Calculated properties

rubidium hexachlorozirconate (space group I4/m, tetragonal) by DFT (PBEsol) → shear modulus (VRH average) 4.76 GPa, Hill Young's modulus E_H 12.37 GPa, stiffness matrix element C11 21.24 GPa, stiffness matrix element C12 5.68 GPa, stiffness matrix element C13 7.43 GPa, stiffness matrix element C33 11.85 GPa
Ti3MoRuCo (space group P4mm), neutral Ru vacancy, 24-atom cell, from the pure elements by DFT (r2SCAN) → ΔE_f 2.51 eV
HfNbSn (001) (space group I4/mmm, tetragonal), 7.6 Å film by r2SCAN+rVV10 → near-Fermi-level density of states (DOS, window half-width ≈ 0.2 eV) 0.573 states/eV per atom
CsRbTe3 (space group Cmc21, orthorhombic) by DFT (r2SCAN) → V/N 44.6 A^3/atom
CuGa2Sc2 (space group C2/m, monoclinic), neutral antisite Cu on the Sc sublattice (10-fold site), 30-atom cell by DFT (r2SCAN) → avg. 1NN radial relaxation around the defect (+ outward, − inward) -0.015 Å, maximum change in position of a host atom 0.121 Å
titanium trifluoride (space group Pm-3m, cubic), substitutional Cl on the F site, 1 in 24 by PBEsol+DMFT → long-time d-shell moment in the paramagnet (maximum over sites) 0.976 μB, maximum instantaneous local moment of a d shell 1.239 μB
Zr2Zn2GaAl (space group P-6m2), (11-20) surface, 6.4 Å film by DFT (r2SCAN) → near-Fermi-level density of states (DOS, window half-width ≈ 0.2 eV) 0.775 states/eV per atom
Li2CeN2 (space group P-3m1), O substituting for N, 1 in 12 by MACE-MPA-0 (machine-learned potential) → ΔE_sub -3.38 eV
CoAuSn4, (10-10) film, about 8 Å thick ({211} on the underlying cubic axes), with In for the outermost Sn by HSE12s (remark: doubtful: a label or description may not fit the structure that was computed) → near-Fermi-level density of states (DOS, window half-width ≈ 0.2 eV) 0.490 states/eV per atom
Al2SeSn (space group I-42d, tetragonal) by DFT (PBEsol) → E_form -0.20 eV/atom
InRh2Ta2, (001)-oriented slab, about 8 Å thick (on the ordered crystal's own axes), with Mo for the outermost Ta by PBEsol+SOC → near-Fermi-level density of states (DOS, window half-width ≈ 0.2 eV) 1.357 states/eV per atom
Ca3STe2 (space group P63/mmc), (10-10) surface, 11.0 Å film by sX-LDA (remark: doubtful: the cells may differ in a second way, such as a distortion that only some of them made, so their differences needn't come from the stated change) → calculated direct gap E_g,dir 0.704 eV